Compound	Symmetry	System	Functional	Calculated E_gap [eV]	experimental value
wurtz-stannite MgCu2SiSe4	-	+1.5% isotropic strain within the (010) plane	HSE06	2.05	-
SbSe2	C2/m	-2% biaxial strain in the (001) plane	HSE06+D3	1.25	-
trigonal Ag3AlGa2S6	P31c, no. 159	-	PBEsol	0.98	-
rhombohedral Sr3Sb2O8	R-3m, no. 166	under biaxial strain of +2% in the (0001) plane, other dimensions fixed	PBEsol	2.43	-
Fe3C	R-3c	spins 120° order	PBEsol	0.00	Fe3C (Pnma): band gap 0 eV (a metal, no gap)
monoclinic Cu2WS5	C2/m, no. 12	-	HSE06	0.00	-
AgCN	R3m	+1% biaxial strain in the (11-20) plane	TPSSh	4.33	-
monoclinic Cd2Pb3O8	C2/m, no. 12	using the Cd2Sn3O8 cell parameters	HSE06	1.86	-
BiCrCl6	C2	on the lattice of BiCrBr6	LDA	1.26	-
trigonal MgZnO2	P3m1, no. 156	-1.5% strain applied along the [11-20] axis	rSCAN	2.31	Mg0.5Zn0.5O (alloy): band gap 4.5 eV (film)
TiMn2P2	I4/mmm	-	optPBE-vdW	0.00	-
orthorhombic NaMg2InSe4	Aem2, no. 39	-	PBEsol	1.34	-
orthorhombic Hf5ZrGa2O2	Amm2, no. 38	-	HISS	0.00	-
trigonal BaZnO2	P3121, no. 152	-	HSE06	3.96	-
cubic Ba2AlNbO6	Fm-3m, no. 225	-1% isotropic strain within the (111) plane	mBEEF	3.58	-
monoclinic Cu4Ba2SrCaBi4	C2/m, no. 12	-	AM05	0.00	-
tetragonal LaAuGa6	P4/mmm, no. 123	-	PBEsol	0.00	-
orthorhombic Ti2Cu3Ru	Cmmm, no. 65	-	optB88-vdW	0.00	-
orthorhombic CoPt3Ni4	Imm2, no. 44	under biaxial strain of +2% in the (100) plane, other dimensions fixed	HISS	0.00	-
chalcopyrite MgGeP2	-	+3% isotropic strain within the (001) plane	HSE12	2.06	unstrained MgGeP2 (sphalerite, F-43m): band gap 2.0 eV
KHfCl3	P63/mmc	-	PBEsol	0.00	-
Al6N4PAs	P3m1	on the lattice of Ga6N4PAs	rSCAN	0.00	-
PdNi6Ge4	P3m1	-	r2SCAN	0.00	-
monoclinic C7H3F2N	P21/m, no. 11	pressurized to 1 GPa	DSH	6.09	-